Cu4SiPS4 [I-4]; r²SCAN; ratio of the second-greatest to the greatest of the three principal plasma energies: 1; share of sunlight that a flat surface absorbs: 64 %; transmittance of daylight through a film 200 nm thick: 3 %; plasmonic quality −ε1/ε2 at 555 nm: 0.00; reflectance at 555 nm: 20 %; contrast of the reflectance between polarisations at 555 nm: 5 points
Ac2Te3S2 [Cmcm]; r2SCAN, from the Fermi surface; mean plasma frequency: 5.87 eV
Sn2CaSrO6 [R-3], carriers: electrons, per-atom: 0.05; r²SCAN; superconducting temperature with 0.05 electrons per atom in r2SCAN: 8.5 K; superconducting temperature by anisotropic theory with 0.05 electrons per atom in r2SCAN: 10.0 K; electron-phonon coupling λ with 0.05 electrons per atom in r2SCAN: 0.75; logarithmic mean energy of the phonons that couple with 0.05 electrons per atom in r2SCAN: 19.9 meV
Co4Fe3 [R-3]; r²SCAN; energy of formation: -0.18 eV/atom